When CrSCl in No. 1 is calculated with GGA-PBE, the computed smallest direct gap is 0.81 eV.

We ran HSE on ordered RbI1.5Br1.5 in No. 11 and found that its computed energy band gap is 2.8 eV.

When SOF2 in No. 4 is calculated with r²SCAN+rVV10, the ΔEf is -1.6 eV atom⁻¹.

When LiPdIrF6 in No. 163 is calculated with r²SCAN, the mean atomic volume is 12 Å^3/atom.

When MoOsB in No. 62 is calculated with r²SCAN, the ΔEf is -0.1 eV atom⁻¹.

We ran r²SCAN on PbBiFeS4 in No. 44 and found that its mean atomic volume is 24 Å^3/atom.

We ran r²SCANh on Li3TlO2 in No. 164 and found that its ΔEf is -1.6 eV atom⁻¹.

When Hg3O2I in No. 2 is calculated with r²SCAN+D4, the mean atomic volume is 23 Å^3/atom.

When CrZr6I12 in No. 148 is calculated with HSE, the computed smallest direct gap is 1.62 eV.

When K3Ag3BiSb in No. 160 is calculated with r²SCAN, the total magnetic moment per atom is 0.0 Bohr magnetons per atom.

We ran r²SCAN+U on Ba2VSi2O7Te in No. 32 and found that its ρ_calc is 4.98 g/cm3 and its decomposition energy ΔEd (compound minus competing phases) is 109 meV per atom.

When CuVI3 in No. 167 is calculated with GGA-PBE, the total magnetic moment per atom is 0.6 Bohr magnetons per atom.